DFT results

| crystal | space group | case | functional | VBM depth below vacuum [eV] |
|---|---|---|---|---|
| (010) K2AuCoO4 surface | Amm2 | 8.8 Å thick layer | HSE06 | 4.78 |